Simulation summary

1. monoclinic Pb<sub>6</sub>Sn<sub>2</sub>Te<sub>3</sub>SSe<sub>4</sub> (Cm, No. 8): HSE06 hybrid DFT (remark: doubtful: it includes the strain energy of another functional's geometry) energy of mixing from Pb3SnS2Se2 and Pb3SnTe2Se2 in the R-3m structure 4.936 meV/atom